Computed values

With MACE-MPA-0 (machine-learned potential), we obtain for intermetallic Pt4Pd6LiAu (space group #139) a formation energy of -0.1 eV/atom. Calculations on Ti6Co4CuAg (space group I4/mmm) with r²SCAN yield a formation energy of -0.2 eV/atom. Calculations on defect chalcopyrite ZnGa2Se4 (space group I-4) with PBEsol yield a formation energy of -0.6 eV/atom. Calculations on Ca3Ta2O8 (calcium tantalum oxide) (space group #166) with HSE06 yield a formation energy of -3.0 eV/atom. With RPA@r2SCAN, we obtain for TiIrNiGe (titanium iridium nickel germanide) (space group #119) a formation energy of -0.5 eV/atom. With PBEsol, we obtain for In3P2Sb (space group #8) a formation energy of -0.1 eV/atom. With PET-OMat-S (machine-learned potential), we obtain for Ga2S3 (space group I41md) a formation energy of -0.7 eV/atom. In experiments on Ga2S3 (Cc), the formation enthalpy is -122.8 kcal/mol (298 K). With PBEsol, we obtain for BaZrAs2O8 (space group #147) a formation energy of -2.2 eV/atom. With PBEsol, we obtain for intermetallic La2Pt (space group #140) a formation energy of -0.7 eV/atom. With r²SCAN, we obtain for Ti2ZrAl5 (space group I4/mmm) a formation energy of -0.5 eV/atom. With PET-OMAD-S (machine-learned potential), we obtain for Ir3Se8 (iridium selenide) (space group #148) a formation energy of -0.3 eV/atom. Calculations on AuAs (gold arsenide) (space group #74) with RPA@r2SCAN (remark: doubtful: it includes the strain energy of another functional's geometry) yield a formation energy of 0.1 eV/atom. With PBEsol, we obtain for Ba2Nb2O7 (barium niobium oxide) (space group #12) a formation energy of -2.9 eV/atom. Calculations on BiGeSbSe4 (space group #160) with LDA (remark: doubtful: it includes the strain energy of another functional's geometry) yield a formation energy of -0.2 eV/atom. With MS2, we obtain for TlLaTe2 (thallium lanthanum telluride) (space group #160) (remark: doubtful: it includes the strain energy of another functional's geometry) a formation energy of -1.1 eV/atom. Calculations on intermetallic Ni2GaZn (space group #194) with SCAN (remark: doubtful: it includes the strain energy of another functional's geometry) yield a formation energy of -0.2 eV/atom.